Calculated properties

cubic Mn3Ga (space group Fm-3m) (+1% biaxial strain in the (111) plane) was studied in DFT (PBEsol), where its a equals 5.736 Å, its density ρ equals 8.256 g/cc, its average nearest-neighbor distance equals 2.457 Å, its shortest bond length from Ga to its first coordination sphere equals 2.463 Å, its longest Ga bond length in the first coordination shell equals 2.491 Å and its (111) out-of-plane strain equals -0.497 %. When Mn3Ga (D0_3, Fm-3m) is measured, a = 5.91 Å (cubic, out-of-plane parameter, film on V (001)). When unstrained Mn3Ga (tetragonal, I4/mmm) is measured, the density is 7184 kg/m³, or 7.184 g/cm³ (300 K, from X-ray cell).

Within PBEsol+DMFT, InMnVF6 (space group P312) is found to have a long-time d-shell moment in the paramagnet (maximum over sites) of 4.912 Bohr magnetons and a largest instantaneous d-electron local moment of 4.921 Bohr magnetons.

MgCd2ZnTe4 (space group P3m1) was studied in HSE06 hybrid DFT, where its calculated minimum direct band gap equals 1.872 eV.

Within r2SCAN+SOC, YZnSn (space group P63/mmc) is found to have an enthalpy of formation of -0.70 eV per atom.